Simulation summary

non-crystalline In-Zn oxide of metal composition In:Zn = 2:1, In atom (bonded to 6 O; 3.49 Å from the defect) at interstitial H (charge -1; as H on metal; nearest metals Zn at 2.0 Å, In at 2.0 Å, Zn at 2.0 Å, Zn at 2.3 Å and Zn at 3.1 Å) / DFT-r2SCAN (remark: such values missed their lab check, which had only other elements; a learned potential made the glass; it may ionize in a larger cell; usually not the lowest form at this charge; the sign means little, as η is near 1) / quadrupole coupling C_Q of ¹¹⁵In: -134 MHz / field-gradient asymmetry η: 0.94
amorphous In-Zn oxide (In:Zn = 5:1), In atom (bonded to 5 O; to 7 O without the defect; 2.49 Å from the defect) at an O vacancy with one H 3.4 Å away (charge -1; as H on metal; the missing O was bonded to 3 In and 1 Zn; the metals nearest to the vacant site are In at 1.7 Å, In at 2.0 Å, In at 2.4 Å, In at 2.5 Å and Zn at 3.7 Å) / DFT-r2SCAN (remark: such values missed their lab check, which had only other elements; a learned potential made the glass; the structure isn't a minimum in HSE06; it may ionize in a larger cell; metals trap two of the electrons, and in HSE06 such forms are almost never as stable as charge +1) / quadrupole coupling C_Q of ¹¹⁵In: -228 MHz / field-gradient asymmetry η: 0.74